{"compound": "BaSb2Te4", "space_group": "R-3m", "method": "HSE06", "theoretical direct band gap [eV]": 0.74, "theoretical E_g (with SOC) [eV]": 0.46}
{"compound": "Ni2ZrSi", "space_group": "P63/mmc", "method": "r2SCAN", "crystallographic density D_x [g/cm³]": 7.16, "E_coh [eV per atom]": 5.68, "DOS at E_F [per eV per atom]": 0.632}
{"compound": "Hf2CN", "space_group": "Fd-3m", "method": "r2SCAN", "average surface energy of the equilibrium crystal shape [J/m^2]": 1.77, "Wulff shape flatness": 1, "Wulff shape elongation": 1, "E_f of a 5 nm nanoparticle [eV per atom]": -1.362}
{"compound": "MnAuBi3", "space_group": "P21/m", "method": "r2SCAN", "magnetic moment [Bohr magnetons per atom]": 0.0}
{"compound": "NiCuBe2 (110) surface", "space_group": "Fm-3m", "system": "spin-paired calculation", "method": "r2SCAN", "γ_surf [J/m^2]": 2.1}
{"compound": "Cu2HgSiTe2Se2", "space_group": "C2", "method": "r2SCAN+rVV10", "bulk modulus B [GPa]": 62}
{"compound": "Sr5W3O14 (011) surface", "space_group": "Aea2", "method": "r2SCAN", "γ_surf [J/m^2]": 1.0}
{"compound": "LiBiMgO4 (112) surface", "space_group": "P4122", "method": "r2SCAN+rVV10", "remark": "may be polar", "γ_surf [J/m^2]": 1.4}
{"compound": "K2ThTi2O7", "space_group": "Cmc21", "method": "HSE06", "theoretical direct band gap [eV]": 4.30, "theoretical E_g (with SOC) [eV]": 4.28}
{"compound": "Al15WO24", "space_group": "R32", "method": "r2SCAN", "mean atomic volume [Å^3/atom]": 9}
{"compound": "Ca27HgC27Se8 (20-21) surface", "space_group": "P-6m2", "method": "r2SCAN", "γ_surf [J/m^2]": 0.8}
{"compound": "BaPtSn", "space_group": "P213", "method": "r2SCAN", "crystallographic density D_x [g/cm³]": 8.20, "formation energy ΔE_cp relative to the most competing phases [meV/atom]": -92, "E_coh [eV per atom]": 4.62, "DOS at E_F [per eV per atom]": 0.20}
{"compound": "W2Zn", "space_group": "Cmme", "method": "OFR2", "magnetic moment [Bohr magnetons per atom]": 0.0}
{"compound": "ThHf2O6", "space_group": "C2/c", "method": "HSE06", "ion-clamped dielectric constant": 4.00, "frequency of the lowest Γ-point optical mode [cm-1]": 100, "maximum zone-center phonon frequency with LO-TO splitting [cm-1]": 787}
{"compound": "K3DySc2O6", "space_group": "C2/m", "method": "HSE06", "crystallographic density D_x [g/cm³]": 4.46, "formation energy ΔE_cp relative to the most competing phases [meV/atom]": 14}
{"compound": "Nb2AuC (0001) surface", "space_group": "R-3m", "method": "r2SCAN", "remark": "on (0001), next to Au", "r2SCAN activation energy for H2O dissociation from the gas phase [eV]": 1.45, "dissociation barrier of adsorbed H2O (r2SCAN) [eV]": 1.72, "TS energy for H2O bond scission calculated with the r2SCAN meta-GGA [eV]": 1.45, "r2SCAN final-state (FS) energy of H2O split into neighbouring adsorbates [eV]": 1.02}
{"compound": "NaSr2(SO4)2(OH)", "space_group": "P3121", "method": "r2SCAN", "bulk modulus B [GPa]": 57}
{"compound": "vanadium aluminium carbide MAX phase", "space_group": "P63/mmc", "system": "neutral C vacancy", "method": "r2SCAN with the RPA's correction", "V_C formation energy (RPA-corrected) [eV]": 2.11}
{"compound": "AgCuZnSnO4", "space_group": "I-4", "system": "face: (0 0 1)", "method": "a learned potential, on slabs that it relaxed and DFT didn't", "mean surface energy γ of the equilibrium morphology (slabs relaxed by ML force field, not by DFT) [J/m^2]": 0.73, "surface area share of the dominant form in the equilibrium morphology (slabs relaxed by ML potential, not DFT) [%]": 69, "flatness of the Wulff polyhedron based on surface slabs relaxed only with a machine-learned force field": 1.01, "elongation of the equilibrium crystal shape from slabs relaxed with a machine-learned potential rather than DFT": 1, "Wulff shape sphericity (MLIP-relaxed slabs, no DFT relaxation)": 0.92, "A({001})/A_total in the Wulff construction (slabs relaxed by MLIP only, not DFT) [%]": 1}
{"compound": "ScIn3O6", "space_group": "R-3", "system": "interstitial H", "method": "the study of a defect (r2SCAN, against HSE06's band edges)", "mid-gap defect formation energy in the most favourable chemical-potential limit [eV]": -0.18}
{"compound": "Li9Zn7N8", "space_group": "F-43m", "method": "r2SCAN", "mean atomic volume [Å^3/atom]": 9}
{"compound": "BeSiAs2", "space_group": "P-4m2", "system": "H interstitial", "method": "the study of a defect (r2SCAN+rVV10, against HSE06's band edges)", "mid-gap defect formation energy in the most favourable chemical-potential limit [eV]": 2.00}
{"compound": "Ti3Re2In2 (001) surface", "space_group": "I4/mmm", "method": "r2SCAN", "γ_surf [J/m^2]": 0.3}
{"compound": "ScNbF7", "space_group": "P42nm", "method": "BEEF-vdW", "remark": "the magnetic order is undecided", "maximum local magnetic moment [Bohr magnetons]": 0.49, "magnetization [T]": 0.00, "energy of the lowest non-ferromagnetic order relative to the ferromagnetic state [meV per magnetic atom]": 0.0}
{"compound": "BiSc2SbO8", "space_group": "P2/c", "method": "an optimally tuned hybrid (PBE-based)", "optimally tuned α_SR [%]": 27.3, "spread of the WF selected for tuning [Å²]": 0.95}
{"compound": "Pt3AuBi5Te3", "space_group": "P3m1", "method": "r2SCAN+D4", "theoretical bandgap [eV]": 0.0}
{"compound": "Nd2Ni2S (01-15) surface", "space_group": "R-3m", "method": "r2SCAN", "remark": "on (01−15), next to Nd and Ni", "r2SCAN activation energy for N2 dissociation from the gas phase [eV]": 0.11, "dissociation barrier of adsorbed N2 (r2SCAN) [eV]": 0.81, "r2SCAN final-state (FS) energy of N2 split into neighbouring adsorbates [eV]": -0.41}
{"compound": "Zr30In5CBi18 (10-11) surface", "space_group": "P-31m", "method": "r2SCAN", "γ_surf [J/m^2]": 1.1}
{"compound": "TiFe4Co4 (211) surface", "space_group": "I4/mmm", "method": "r2SCAN", "workfunction [eV]": 4.2}
{"compound": "β-Cu2V2O7", "space_group": "C2/c", "method": "r2SCAN+U+rVV10", "formation enthalpy [eV per atom]": -1.8}
{"compound": "pyrochlore lutetium digermanate (211) surface", "space_group": "Fd-3m", "system": "against: GaAs", "method": "HSE06, as a correction to r2SCAN", "remark": "a learned potential puts a cut that couldn't be used 0.41 J/m² lower", "HSE06-calculated ionization energy (IE) [eV]": 7.85, "E_vac − E_C (HSE06) [eV]": 2.66}
{"compound": "Ca2Eu(BO3)2", "space_group": "C2/c", "method": "r2SCAN", "remark": "the magnetic order is undecided", "maximum local magnetic moment [Bohr magnetons]": 6.71, "magnetization [T]": 0.61, "energy of the lowest non-ferromagnetic order relative to the ferromagnetic state [meV per magnetic atom]": 0.0}